Computed values

Ga4Na3CsSb16 [Pm, no. 6]
functional: Boltzmann equation in r²SCAN+rVV10
mean phonon Γ/ω at 300 K (r2SCAN BTE): 10.90 %

B6P [R-3m, no. 166], temperature: 300, grain: 20
functional: hybrid DFT (HSE06)
phonon thermal conductivity in the direction of highest conductivity at 300 K from HSE06 Boltzmann transport calculations: 229.04 W/(m K)
κL,avg (300 K, isotopically pure, BTE, HSE06): 251.19 W/(m K)
HSE06-BTE ratio of four-phonon to total scattering for heat-conducting modes at T = 300 K: 0.9 %
cutoff MFP giving half of the total lattice thermal conductivity at 300 K by the BTE with the HSE06 hybrid functional: 601.8 nm
κph(300 K) along a from HSE06 Boltzmann transport calculations: 229.04 W/(m K)
lattice contribution to the thermal conductivity along b at 300 K (Boltzmann transport, HSE06 hybrid functional): 229.04 W/(m K)
observed: thermal conductivity = 0.38 W/(cm K) (polycrystal, 298 K, impure oligocrystalline sample)

AlB2 [P6/mmm, no. 191]
functional: DFT (r2SCAN)
magnetic moment: 0.00 μB per atom

GaPtSe3 [P-3m1, no. 164]
functional: DFT (r2SCAN)
ε∞ (r2SCAN): 13.08